Computed values

DFT (PBE) run on GaCo₃NbTa (#187), -2.4% [0001] uniaxial strain, lateral dimensions fixed finished: density of states within about 0.4 eV of the Fermi level = 1.216 states/eV per atom, energy relative to the unstrained cell = 9.379 meV/atom, uniaxial stress, positive in tension = -9.519 GPa
DFT (PBE) run on AlIn₃Pt₂ (#65) finished: density of states within about 0.4 eV of the Fermi level = 0.394 states/eV per atom
optB86b-vdW run on Nb₂S₃Te (#31) finished: density of states within about 0.4 eV of the Fermi level = 0.663 states/eV per atom
DFT (PBEsol) run on vanadium(III) oxyfluoride (#62) finished: density of states within about 0.4 eV of the Fermi level = 0.301 states/eV per atom, spin polarisation near the Fermi level = 99.67 %, largest spin moment on one atom = 1.837 μB